| Formula | Space group | System | Method | Remark | Result |
|---|---|---|---|---|---|
| AgHS | Aem2 | sheet, 4 layers | rVV10 | - | hole effective mass (harmonic mean over directions) 0.418 m0 |
| TaIrAl | P-62m | neutral Ir-on-Al antisite, 27-atom cell | rMGGAC | - | DOS near EF (about ±0.4 eV) 0.373 states/eV per atom |
| ordered Sr₁.₅Ca₁.₅Sn₅ | C2 | - | DFT-LDA | doubtful: it includes the strain energy of another functional's geometry | mixing energy relative to Sr₃Sn₅ and Ca₃Sn₅ in the Cmcm structure 17.09 meV/atom |
| TaWCN | P-6m2 | neutral N vacancy, 32-atom cell, from the pure elements | DFT (PBEsol) | - | ΔEf 4.00 eV |
| hexagonal tungsten disilicide | P6₂22 | Sr_W defect, on 1 of 9 sublattice sites | LAK | doubtful: it includes the strain energy of another functional's geometry | substitution energy 5.42 eV |
| Si₃Y₅ | Fmmm | Al_Si defect (10-fold site), on 1 of 12 sublattice sites | HISS | - | DOS near EF (about ±0.4 eV) 0.683 states/eV per atom |
| Ge₃Nb₂Ta₃Ti | R3 | - | DFT (PBEsol) | - | calculated density 10.45 g cm⁻³; ⟨dNN⟩ 2.610 angstrom; unit cell dimension a 5.664 angstrom; lattice parameter c 17.06 angstrom; mean separation ⟨d⟩ between niobium and its 6 closest neighbors 2.701 angstrom; mean separation ⟨d⟩ between tantalum and its 6 closest neighbors 2.708 angstrom |
| OSrY | P1̄ | V_Sr⁰ defect (12-fold site), pure-element reservoirs, 36-atom supercell | MS1 | doubtful: it includes the strain energy of another functional's geometry | ΔEf 0.99 eV |
| MgAgCl3 | P-31m | (10-10) surface, 22.7 Å film | PET-OMat-S (machine-learned potential) | - | surface energy per unit area 0.17 J m⁻² |
| (101̄0) Al₃AuIr₂Zr₃ surface | P6̄2m | 18.9 Å thick film | HSE06 hybrid DFT | doubtful: it includes the strain energy of another functional's geometry | surface energy per unit area 2.27 J m⁻² |
| (110) ordered W₀.₅Mo₀.₅Pd₂ surface | P4/mmm | 7.7 Å thick film | r2SCAN meta-GGA | - | DOS near EF (about ±0.2 eV) 0.772 states/eV per atom |
| Ca₂HfP₃Pt₇ | I4̄m2 | - | MVS | - | DOS near EF (about ±0.4 eV) 0.299 states/eV per atom |